{"formula": "KNaN", "sg": "C2/m", "xc": "r²SCAN+rVV10", "nitrogen 2p density of states at the Fermi energy per eV per nitrogen atom": 0.37}
{"formula": "Mn3O2F4", "sg": "C2", "xc": "r²SCAN+U", "manganese 3d density of states at the Fermi energy per eV per manganese atom": 0.27, "oxygen 2p density of states at the Fermi energy per eV per oxygen atom": 0.19, "fluorine 2p density of states at the Fermi energy per eV per fluorine atom": 0.040}
{"formula": "Sr₂Pt₂In", "sg": "No. 15", "xc": "DFT-r2SCAN", "strontium 4d density of states at the Fermi energy per eV per strontium atom": 0.25, "platinum 5d density of states at the Fermi energy per eV per platinum atom": 0.16, "indium 5s density of states at the Fermi energy per eV per indium atom": 0.030, "indium 5p density of states at the Fermi energy per eV per indium atom": 0.65}
{"formula": "Y₃Au₃Al₈", "sg": "No. 12", "xc": "DFT-r2SCAN", "yttrium 4d density of states at the Fermi energy per eV per yttrium atom": 0.95, "gold 5d density of states at the Fermi energy per eV per gold atom": 0.12, "aluminum 3p density of states at the Fermi energy per eV per aluminum atom": 0.25}
{"formula": "TaNb6Rh", "sg": "Amm2", "xc": "DFT-r2SCAN", "tantalum 5d density of states at the Fermi energy per eV per tantalum atom": 0.56, "niobium 4d density of states at the Fermi energy per eV per niobium atom": 0.62, "rhodium 4d density of states at the Fermi energy per eV per rhodium atom": 0.27}
{"formula": "Ni₁₂GaSi₃", "sg": "No. 123", "xc": "DFT-r2SCAN", "nickel 3d density of states at the Fermi energy per eV per nickel atom": 0.71, "gallium 4s density of states at the Fermi energy per eV per gallium atom": 0.018, "gallium 4p density of states at the Fermi energy per eV per gallium atom": 0.047, "silicon 3p density of states at the Fermi energy per eV per silicon atom": 0.061}
{"formula": "Ca₂Y₃S₆", "sg": "No. 12", "xc": "DFT-r2SCAN", "calcium 3d density of states at the Fermi energy per eV per calcium atom": 0.24, "yttrium 4d density of states at the Fermi energy per eV per yttrium atom": 0.57, "sulfur 3p density of states at the Fermi energy per eV per sulfur atom": 0.039}
{"formula": "BaMgAgZn2", "sg": "Imm2", "xc": "DFT-r2SCAN", "barium 5d density of states at the Fermi energy per eV per barium atom": 1.02, "silver 4d density of states at the Fermi energy per eV per silver atom": 0.031, "zinc 3d density of states at the Fermi energy per eV per zinc atom": 0.005}
{"formula": "orthorhombic Fe3B", "sg": "Pnma", "xc": "DFT-r2SCAN", "iron 3d density of states at the Fermi energy per eV per iron atom": 0.45, "boron 2p density of states at the Fermi energy per eV per boron atom": 0.19}
{"formula": "BaBi₅", "sg": "No. 65", "xc": "r²SCAN+rVV10", "barium 5d density of states at the Fermi energy per eV per barium atom": 0.33, "bismuth 6s density of states at the Fermi energy per eV per bismuth atom": 0.029, "bismuth 6p density of states at the Fermi energy per eV per bismuth atom": 0.53}
{"formula": "LaPdGaGe₂", "sg": "No. 119", "xc": "DFT-r2SCAN", "lanthanum 5d density of states at the Fermi energy per eV per lanthanum atom": 0.23, "lanthanum 4f density of states at the Fermi energy per eV per lanthanum atom": 0.12, "palladium 4d density of states at the Fermi energy per eV per palladium atom": 0.11, "gallium 4s density of states at the Fermi energy per eV per gallium atom": 0.095, "gallium 4p density of states at the Fermi energy per eV per gallium atom": 0.075, "germanium 4s density of states at the Fermi energy per eV per germanium atom": 0.029}
{"formula": "Ag₂Ga₃Sn", "sg": "No. 63", "xc": "DFT-r2SCAN", "silver 4d density of states at the Fermi energy per eV per silver atom": 0.068, "gallium 4s density of states at the Fermi energy per eV per gallium atom": 0.095, "gallium 4p density of states at the Fermi energy per eV per gallium atom": 0.33, "tin 5s density of states at the Fermi energy per eV per tin atom": 0.059, "tin 5p density of states at the Fermi energy per eV per tin atom": 0.43}
{"formula": "Tl₂SnTe₅", "sg": "No. 140", "xc": "r²SCAN+rVV10", "thallium 6s density of states at the Fermi energy per eV per thallium atom": 0.006, "thallium 6p density of states at the Fermi energy per eV per thallium atom": 0.005, "tin 5s density of states at the Fermi energy per eV per tin atom": 0.012, "tin 5p density of states at the Fermi energy per eV per tin atom": 0.001, "tellurium 5s density of states at the Fermi energy per eV per tellurium atom": 0.001, "tellurium 5p density of states at the Fermi energy per eV per tellurium atom": 0.026}
{"formula": "Y₃PdGa₅", "sg": "No. 189", "xc": "DFT-r2SCAN", "yttrium 4d density of states at the Fermi energy per eV per yttrium atom": 0.48, "palladium 4d density of states at the Fermi energy per eV per palladium atom": 0.084, "gallium 4s density of states at the Fermi energy per eV per gallium atom": 0.013, "gallium 4p density of states at the Fermi energy per eV per gallium atom": 0.13}
{"formula": "GaSn4Te5", "sg": "Immm", "xc": "r²SCAN+rVV10", "gallium 4s density of states at the Fermi energy per eV per gallium atom": 0.43, "gallium 4p density of states at the Fermi energy per eV per gallium atom": 0.11, "tin 5s density of states at the Fermi energy per eV per tin atom": 0.12, "tin 5p density of states at the Fermi energy per eV per tin atom": 0.15, "tellurium 5s density of states at the Fermi energy per eV per tellurium atom": 0.018, "tellurium 5p density of states at the Fermi energy per eV per tellurium atom": 0.32}
{"formula": "BaLaAg₂", "sg": "No. 31", "xc": "DFT-r2SCAN", "barium 5d density of states at the Fermi energy per eV per barium atom": 0.98, "lanthanum 5d density of states at the Fermi energy per eV per lanthanum atom": 1.60, "lanthanum 4f density of states at the Fermi energy per eV per lanthanum atom": 0.14, "silver 4d density of states at the Fermi energy per eV per silver atom": 0.038}
{"formula": "GaAl₄", "sg": "No. 139", "xc": "DFT-r2SCAN", "gallium 4s density of states at the Fermi energy per eV per gallium atom": 0.13, "gallium 4p density of states at the Fermi energy per eV per gallium atom": 0.26, "aluminum 3p density of states at the Fermi energy per eV per aluminum atom": 0.24}
{"formula": "Ni₅ZnSe", "sg": "No. 123", "xc": "DFT-r2SCAN", "nickel 3d density of states at the Fermi energy per eV per nickel atom": 0.37, "zinc 3d density of states at the Fermi energy per eV per zinc atom": 0.004, "selenium 4p density of states at the Fermi energy per eV per selenium atom": 0.12}
{"formula": "NbV₅Ga₆", "sg": "No. 10", "xc": "DFT-r2SCAN", "niobium 4d density of states at the Fermi energy per eV per niobium atom": 0.51, "vanadium 3d density of states at the Fermi energy per eV per vanadium atom": 0.85, "gallium 4s density of states at the Fermi energy per eV per gallium atom": 0.028, "gallium 4p density of states at the Fermi energy per eV per gallium atom": 0.14}
{"formula": "YPdAgSi₂", "sg": "No. 119", "xc": "DFT-r2SCAN", "yttrium 4d density of states at the Fermi energy per eV per yttrium atom": 0.47, "palladium 4d density of states at the Fermi energy per eV per palladium atom": 0.21, "silver 4d density of states at the Fermi energy per eV per silver atom": 0.075, "silicon 3p density of states at the Fermi energy per eV per silicon atom": 0.26}
{"formula": "CaAg4Al2", "sg": "I4/mmm", "xc": "DFT-r2SCAN", "calcium 3d density of states at the Fermi energy per eV per calcium atom": 0.40, "silver 4d density of states at the Fermi energy per eV per silver atom": 0.040, "aluminum 3p density of states at the Fermi energy per eV per aluminum atom": 0.33}
{"formula": "Y₂NiAu₃Al₄", "sg": "No. 115", "xc": "DFT-r2SCAN", "yttrium 4d density of states at the Fermi energy per eV per yttrium atom": 0.84, "nickel 3d density of states at the Fermi energy per eV per nickel atom": 0.70, "gold 5d density of states at the Fermi energy per eV per gold atom": 0.096, "aluminum 3p density of states at the Fermi energy per eV per aluminum atom": 0.39}
{"formula": "CuGa₂Se₄", "sg": "No. 111", "xc": "DFT-r2SCAN", "copper 3d density of states at the Fermi energy per eV per copper atom": 0.91, "gallium 4s density of states at the Fermi energy per eV per gallium atom": 0.008, "gallium 4p density of states at the Fermi energy per eV per gallium atom": 0.037, "selenium 4p density of states at the Fermi energy per eV per selenium atom": 0.74}
{"formula": "Pt₂Ag₂Au₅", "sg": "No. 2", "xc": "DFT-r2SCAN", "platinum 5d density of states at the Fermi energy per eV per platinum atom": 0.62, "silver 4d density of states at the Fermi energy per eV per silver atom": 0.049, "gold 5d density of states at the Fermi energy per eV per gold atom": 0.098}
{"formula": "ScRuIr₂B", "sg": "No. 123", "xc": "DFT-r2SCAN", "scandium 3d density of states at the Fermi energy per eV per scandium atom": 0.032, "ruthenium 4d density of states at the Fermi energy per eV per ruthenium atom": 0.58, "iridium 5d density of states at the Fermi energy per eV per iridium atom": 0.32, "boron 2p density of states at the Fermi energy per eV per boron atom": 0.014}
{"formula": "La₄Cu₃Bi₈", "sg": "No. 115", "xc": "r²SCAN+rVV10", "lanthanum 5d density of states at the Fermi energy per eV per lanthanum atom": 0.28, "lanthanum 4f density of states at the Fermi energy per eV per lanthanum atom": 0.10, "copper 3d density of states at the Fermi energy per eV per copper atom": 0.097, "bismuth 6s density of states at the Fermi energy per eV per bismuth atom": 0.023, "bismuth 6p density of states at the Fermi energy per eV per bismuth atom": 0.40}
{"formula": "Ca2PdAu", "sg": "P4/mmm", "xc": "DFT-r2SCAN", "calcium 3d density of states at the Fermi energy per eV per calcium atom": 0.42, "palladium 4d density of states at the Fermi energy per eV per palladium atom": 0.074, "gold 5d density of states at the Fermi energy per eV per gold atom": 0.037}
{"formula": "ScNbSb", "sg": "Pnma", "xc": "DFT-r2SCAN", "scandium 3d density of states at the Fermi energy per eV per scandium atom": 0.56, "niobium 4d density of states at the Fermi energy per eV per niobium atom": 0.64, "antimony 5s density of states at the Fermi energy per eV per antimony atom": 0.006, "antimony 5p density of states at the Fermi energy per eV per antimony atom": 0.058}
{"formula": "MgAg₄Zn₈", "sg": "No. 25", "xc": "DFT-r2SCAN", "silver 4d density of states at the Fermi energy per eV per silver atom": 0.038, "zinc 3d density of states at the Fermi energy per eV per zinc atom": 0.005}
{"formula": "Ni₃Cu", "sg": "No. 44", "xc": "DFT-r2SCAN", "nickel 3d density of states at the Fermi energy per eV per nickel atom": 0.90, "copper 3d density of states at the Fermi energy per eV per copper atom": 0.16}
{"formula": "Ta₅Ge₃", "sg": "No. 140", "xc": "DFT-r2SCAN", "tantalum 5d density of states at the Fermi energy per eV per tantalum atom": 0.52, "germanium 4s density of states at the Fermi energy per eV per germanium atom": 0.006, "germanium 4p density of states at the Fermi energy per eV per germanium atom": 0.082}
{"formula": "Hf4RhIr2", "sg": "R-3m", "xc": "DFT-r2SCAN", "hafnium 5d density of states at the Fermi energy per eV per hafnium atom": 0.64, "rhodium 4d density of states at the Fermi energy per eV per rhodium atom": 0.73, "iridium 5d density of states at the Fermi energy per eV per iridium atom": 0.23}